Computed values

According to r2SCAN+U, delafossite CoPdO₂ (R3̄m) has a mean phonon frequency of 427 cm^-1, a first-moment Debye temperature of 819 K, a widest gap in the phonon density of states of 62 cm^-1, a zero-point vibrational energy (ZPVE) of 79.4 meV/atom and a gravimetric heat capacity at constant volume (298 K) of 0.351 J/(g K). In experiments on CoPdO2 (R-3m), the Debye temperature is 310 K (along c, from out-of-plane resistivity). At the DFT (r2SCAN) level, BaBi₂Nb₂O₉ (Cmc2₁) shows a Ba phonon band center of 125 cm^-1, a Bi phonon band center of 98 cm^-1, a Nb phonon band center of 250 cm^-1 and an O phonon band center of 393 cm^-1. At the DFT (r2SCAN) level, Mg3ZnS4 (P-43m) shows a Mg phonon band center of 264 cm^-1, a Zn phonon band center of 141 cm^-1 and a S phonon band center of 247 cm^-1. At the DFT (r2SCAN) level, Sr₃Zn₂P₄ (C2/m) shows a Sr phonon band center of 116 cm^-1, a Zn phonon band center of 135 cm^-1 and a P phonon band center of 232 cm^-1. At the DFT (r2SCAN) level, Zr6Ir7Al16 (Fm-3m) shows a Zr phonon band center of 150 cm^-1, an Ir phonon band center of 120 cm^-1 and an Al phonon band center of 298 cm^-1. According to DFT (r2SCAN), CaTi₄O₉ (P4/n) has a Ca phonon band center of 213 cm^-1, a Ti phonon band center of 346 cm^-1 and an O phonon band center of 440 cm^-1. According to DFT (r2SCAN), ScNiSi (Pnma) has a Sc phonon band center of 213 cm^-1, a Ni phonon band center of 174 cm^-1 and a Si phonon band center of 303 cm^-1. At the DFT (r2SCAN) level, Ca₄Al₆O₁₂S (I4̄3m) shows a Ca phonon band center of 207 cm^-1, an Al phonon band center of 492 cm^-1, an O phonon band center of 477 cm^-1 and a S phonon band center of 194 cm^-1. At the DFT (r2SCAN) level, Hf₃Ni₂₀B₆ (Fm3̄m) shows a Hf phonon band center of 128 cm^-1, a Ni phonon band center of 215 cm^-1 and a B phonon band center of 484 cm^-1. According to r2SCAN+rVV10, Sr₂MgP₂ (Cmc2₁) has a Sr phonon band center of 116 cm^-1, a Mg phonon band center of 244 cm^-1 and a P phonon band center of 225 cm^-1. At the DFT (r2SCAN) level, eta-carbide Mo₄Co₂C shows a Mo phonon band center of 180 cm^-1, a Co phonon band center of 213 cm^-1 and a C phonon band center of 596 cm^-1. At the DFT (r2SCAN) level, Na4Ga3Si3O12Cl (P-43n) shows a Na phonon band center of 188 cm^-1, a Ga phonon band center of 259 cm^-1, a Si phonon band center of 595 cm^-1, an O phonon band center of 502 cm^-1 and a Cl phonon band center of 129 cm^-1. At the DFT (r2SCAN) level, CaLa₂TiO₆ (P2₁/c) shows a Ca phonon band center of 269 cm^-1, a La phonon band center of 124 cm^-1, a Ti phonon band center of 302 cm^-1 and an O phonon band center of 373 cm^-1. At the DFT (r2SCAN) level, Ca₂PbO₄ (Pbam) shows a Ca phonon band center of 227 cm^-1, a Pb phonon band center of 136 cm^-1 and an O phonon band center of 373 cm^-1. According to DFT (r2SCAN), NbV₂Al (Fm3̄m) has a Nb phonon band center of 190 cm^-1, a V phonon band center of 222 cm^-1 and an Al phonon band center of 295 cm^-1. At the DFT (r2SCAN) level, Cu2InBS4 (I-4) shows a Cu phonon band center of 113 cm^-1, an In phonon band center of 128 cm^-1, a B phonon band center of 544 cm^-1 and a S phonon band center of 294 cm^-1. According to DFT (r2SCAN), Cs2Al2O(PO4)2 (P-1) has a Cs phonon band center of 57 cm^-1, an Al phonon band center of 488 cm^-1, a P phonon band center of 646 cm^-1 and an O phonon band center of 505 cm^-1. According to r2SCAN+rVV10, rock-salt BaS (Fm-3m) has a Ba phonon band center of 89 cm^-1 and a S phonon band center of 177 cm^-1. At the DFT (r2SCAN) level, AgCu₂VSe₄ (P4̄2m) shows an Ag phonon band center of 88 cm^-1, a Cu phonon band center of 147 cm^-1, a V phonon band center of 286 cm^-1 and a Se phonon band center of 162 cm^-1. According to DFT (r2SCAN), YOF (Pbca) has an Y phonon band center of 192 cm^-1, an O phonon band center of 424 cm^-1 and a F phonon band center of 286 cm^-1. At the r2SCAN+rVV10 level, CsBr₃ (Pnma) shows a Cs phonon band center of 55 cm^-1 and a Br phonon band center of 92 cm^-1. According to DFT (r2SCAN), SrPb2O2Se (P21/m) has a Sr phonon band center of 122 cm^-1, a Pb phonon band center of 87 cm^-1, an O phonon band center of 365 cm^-1 and a Se phonon band center of 93 cm^-1. At the r2SCAN+rVV10 level, Ag₂SnTe₃ (Cmc2₁) shows a mean phonon frequency of 99 cm^-1, a first-moment Debye temperature of 190 K, a widest gap in the phonon density of states of 15 cm^-1, a zero-point vibrational energy (ZPVE) of 18.4 meV/atom and a gravimetric heat capacity at constant volume (298 K) of 0.204 J/(g K). According to DFT (r2SCAN), Cr3AlB4 (Pmmm) has a Cr phonon band center of 285 cm^-1, an Al phonon band center of 317 cm^-1 and a B phonon band center of 652 cm^-1.